Calculated properties

Crystal  Symmetry  Case  Method  Remark  Result
CrGeO4  P-421m  -  PBEsol+DMFT  -  maximum PM-phase persistent d-shell moment 1.992 μ_B; largest instantaneous d-shell magnetic moment 2.361 μ_B
HfTiZr2O2  P1  at 4.5 GPa  PBEsol+DMFT  -  maximum PM-phase persistent d-shell moment 0.082 μ_B; largest instantaneous d-shell magnetic moment 1.508 μ_B; ratio of the quasiparticle effective mass to the band mass 1.071
MoSe2  P21/m  biaxially strained by -1.2% in the (001) plane  PBEsol+DMFT  -  maximum PM-phase persistent d-shell moment 0.000 μ_B; largest instantaneous d-shell magnetic moment 1.732 μ_B; ratio of the quasiparticle effective mass to the band mass 1.060
TaTiPt2  P4/mmm  on the lattice of TaTiRu2  PBEsol+DMFT  -  maximum PM-phase persistent d-shell moment 0.244 μ_B; largest instantaneous d-shell magnetic moment 1.621 μ_B; ratio of the quasiparticle effective mass to the band mass 1.107
FeCoPd2  P3m1  -  PBEsol+DMFT  -  maximum PM-phase persistent d-shell moment 2.487 μ_B; largest instantaneous d-shell magnetic moment 2.759 μ_B
CsMnFeO6  P-31m  -  PBEsol+DMFT  not the ground state  maximum PM-phase persistent d-shell moment 2.073 μ_B; largest instantaneous d-shell magnetic moment 2.600 μ_B
Al5Pt4Mn  P4/mmm  -  PBEsol+DMFT  -  maximum PM-phase persistent d-shell moment 2.096 μ_B; largest instantaneous d-shell magnetic moment 2.650 μ_B
Cr2FePt9  P4/mmm  -  PBEsol+DMFT  -  maximum PM-phase persistent d-shell moment 3.577 μ_B; largest instantaneous d-shell magnetic moment 3.809 μ_B
GaVSe4  Pnc2  -  PBEsol+DMFT  -  maximum PM-phase persistent d-shell moment 0.735 μ_B; largest instantaneous d-shell magnetic moment 2.033 μ_B; ratio of the quasiparticle effective mass to the band mass 1.524
LaCoGe  P4/nmm  -  PBEsol+DMFT  -  maximum PM-phase persistent d-shell moment 0.392 μ_B; largest instantaneous d-shell magnetic moment 1.464 μ_B; ratio of the quasiparticle effective mass to the band mass 1.691
Ca2CuO3  Immm  at 20 GPa  PBEsol+DMFT  -  maximum PM-phase persistent d-shell moment 0.277 μ_B; largest instantaneous d-shell magnetic moment 0.811 μ_B; ratio of the quasiparticle effective mass to the band mass 2.459
Fe2CoGe  F-43m  (110) plane strained biaxially by +2%, remaining dimensions unchanged  PBEsol+DMFT  -  maximum PM-phase persistent d-shell moment 2.491 μ_B; largest instantaneous d-shell magnetic moment 2.709 μ_B
Ru2Co2Ni5  C2/m  -  PBEsol+DMFT  -  maximum PM-phase persistent d-shell moment 0.641 μ_B; largest instantaneous d-shell magnetic moment 1.593 μ_B; ratio of the quasiparticle effective mass to the band mass 1.782
Ta3VC4  Pm-3m  uniaxially strained by -0.8% along [001]  PBEsol+DMFT  -  maximum PM-phase persistent d-shell moment 0.323 μ_B; largest instantaneous d-shell magnetic moment 1.801 μ_B; ratio of the quasiparticle effective mass to the band mass 1.196
Pt7Mn4  P-1  -  PBEsol+DMFT  not the ground state  maximum PM-phase persistent d-shell moment 3.973 μ_B; largest instantaneous d-shell magnetic moment 4.072 μ_B
TiVIr6  P-6m2  -  PBEsol+DMFT  -  maximum PM-phase persistent d-shell moment 0.131 μ_B; largest instantaneous d-shell magnetic moment 1.829 μ_B; ratio of the quasiparticle effective mass to the band mass 1.044
BaSrRu2O6  Imm2  -  PBEsol+DMFT  -  maximum PM-phase persistent d-shell moment 1.139 μ_B; largest instantaneous d-shell magnetic moment 1.822 μ_B; ratio of the quasiparticle effective mass to the band mass 2.377
HfMn2Ni9  I4/mmm  I4/mmm ordering, 56% unlike pairs  PBEsol+DMFT  -  maximum PM-phase persistent d-shell moment 3.513 μ_B; largest instantaneous d-shell magnetic moment 3.679 μ_B
VMo3S7Se  Cm  -  PBEsol+DMFT  -  maximum PM-phase persistent d-shell moment 0.265 μ_B; largest instantaneous d-shell magnetic moment 1.791 μ_B; ratio of the quasiparticle effective mass to the band mass 1.190
Zr3TiC2Sn2  P3m1  -  PBEsol+DMFT  -  maximum PM-phase persistent d-shell moment 0.102 μ_B; largest instantaneous d-shell magnetic moment 1.560 μ_B; ratio of the quasiparticle effective mass to the band mass 1.035
CoNiV2Sb4  P-31m  -  PBEsol+DMFT  -  maximum PM-phase persistent d-shell moment 0.709 μ_B; largest instantaneous d-shell magnetic moment 2.121 μ_B; ratio of the quasiparticle effective mass to the band mass 1.553
CoNi2Pd2  I4/mmm  -  PBEsol+DMFT  -  maximum PM-phase persistent d-shell moment 1.557 μ_B; largest instantaneous d-shell magnetic moment 1.875 μ_B; ratio of the quasiparticle effective mass to the band mass 3.401
MnCu2  Pnma  -  PBEsol+DMFT  -  maximum PM-phase persistent d-shell moment 3.270 μ_B; largest instantaneous d-shell magnetic moment 3.470 μ_B
Ti6AgAu  Pm-3  -  PBEsol+DMFT  -  maximum PM-phase persistent d-shell moment 0.217 μ_B; largest instantaneous d-shell magnetic moment 1.679 μ_B; ratio of the quasiparticle effective mass to the band mass 1.249